HSE06-D3(BJ)//r2SCAN+rVV10 run on wz-CoO(0001) with 5.7 bridging OH nm⁻², as a model of the native oxide on cobalt, reaction C6H11O* + H2O → C6H12O + OH* at a full inhibitor layer of 3-hexyne (bound by hexyne + H* → C6H11*; 2.8 per nm²), lateral cell area: 1.40 nm² (remark: r2SCAN+rVV10 missed its lab check on layers' densities and losses; a higher saddle may lie on the way; the top comes before the co-reactant splits) finished: transition-state energy relative to the separated reactants = 0.49 eV
r2SCAN+rVV10 run on Cu(111) (clean surface), reaction Hf(OiPr)4 → C12H27HfO4* + H* (by C-H scission; Hf(OiPr)4 = tetraisopropoxohafnium) at a full inhibitor layer of acetic acid (bound by AcOH → C2H3O2* + ½ H2; 6.7 per nm²), lateral cell area: 1.48 nm² (remark: not checked against measurements; the inhibitors move aside, over an unknown barrier) finished: transition-state energy relative to the separated reactants = 1.93 eV, Ea from the adsorbed state = 2.75 eV, ETS(inhibited) − ETS(uninhibited), each at its best site = 2.95 eV